Simulation summary

compound	space group	case	functional	remark	result
the reaction SiF4* → SiF3* + F* on Si-terminated tetragonal MoSi2(112) precovered with 14.5 F per nm²	-	1.24 nm² cell	rev-vdW-DF2	this method missed its lab check on clean surfaces' barriers; the surface itself rearranges; the layer rearranges into a lower form than its reference; the layer has a lower arrangement that the search missed; counts from the reactant's rearranged layer; the top may be too high, as its layer is in a higher form than the reactant's; may include a further rebuilding of the surface; only an estimate, as no saddle converged	activation barrier from the adsorbed reactant 3.35 eV
amorphous HfO2 with 6.7 OH per nm², after adsorbing 6.7 HF per nm²	-	1.20 nm² cell	RPBE//r2SCAN+rVV10	a rebuilt layer, which a real surface needn't reach; one patch of a glass that a learned potential made	shift of the vacuum level from the unmodified surface (against the potential deep in the slab) 0.82 eV
amorphous Si3N4 with 4.3 NH2 and 4.3 NH per nm²	-	reaction N-H* + BCl3 → N-BCl2* + HCl, 1.16 nm² cell	rev-vdW-DF2//r2SCAN+rVV10	r2SCAN+rVV10 missed its lab check on barriers; its edge-sharing tetrahedra may be unusually reactive; one patch of a glass that a learned potential made; the slab has a lower form	transition-state energy (relative to the separated reactants) -1.19 eV
gaseous MoOCl(OMe)	-	name: chloro(methoxo)oxomolybdenum	binary-encounter-Bethe (BEB) theory on Hartree-Fock orbitals with an ωB97M-V threshold	not checked against measurements; Hartree-Fock's electronic state may differ from DFT's	electron-impact ionization rate coefficient (Maxwellian electrons, kT = 2 eV) 2.1e-16 m³/s; electron-impact ionization rate coefficient (Maxwellian electrons, kT = 3 eV) 1.9e-15 m³/s; electron-impact ionization rate coefficient (Maxwellian electrons, kT = 5 eV) 1.3e-14 m³/s; electron-impact ionization rate coefficient (Maxwellian electrons, kT = 10 eV) 7.7e-14 m³/s
gaseous SOBr	-	name: bromooxosulfur	CCSD(T)//ωB97X-D3(BJ)	not checked against measurements; a ground state's spin is unsure	adiabatic electron affinity 2.07 eV; anion vertical detachment energy 3.82 eV
elemental silicon (Si)	-	N–B defect pair (N_Si–B_Si), charge -1, spin 1/2, about C3v symmetry, nucleus: Si with 4 Si at 2.36 to 2.38 Å, 3.78 Å from the atom with the most spin, mean of 6 alike	hybrid DFT (HSE06)	sensitive to the k-mesh; the isotropic part lacks core polarization	isotropic ²⁹Si hyperfine coupling a -11.7 MHz; axial ²⁹Si hyperfine coupling b (A∥ = a + 2b) -1.06 MHz
gas-phase dissociation HfCpCl3 → HfCl3 + Cp	-	-	PBE0-D3(BJ)//ωB97X-D3(BJ)	not checked against measurements	bond dissociation energy at 0 K 4.44 eV
copper (Cu)	Fm-3m, cubic	Pd_Cu at the ESF on the (111) plane	PBEsol on r2SCAN geometries	not checked against measurements	segregation energy (on the site nearest the fault plane, negative if bound) 0.011 eV; segregation energy (on the lowest site near the fault, negative if bound) 0.005 eV